formula, space group, functional, formation energy [eV/atom]
ZnSnSeO6, P312, DFT (r2SCAN), -1.13